Calculated properties

Task: estimate the DFT-r2SCAN result for delafossite InCuO2 (R-3m).
Answer: highest phonon frequency at q = 0 for the cell used in the calculation 672.1 cm^-1

Task: estimate the DFT-r2SCAN result for orthorhombic intermetallic V$_3$Ru (Immm).
Answer: electronic DOS in a window of about ±0.2 eV centered on the Fermi energy 0.617 states/eV per atom and mean carrier speed at the Fermi energy 4.431 10⁵ m/s